CuPt-ordered GaAs₀.₅P₀.₅ (R3m), point defect As_{Ga}, 3a site at x = 0, y = 0, z = 0, growth conditions giving the lowest defect formation energy; r2SCAN with HSE06 band edges; energy of formation for net charge -4 with the electron chemical potential at the VBM: 10.13 eV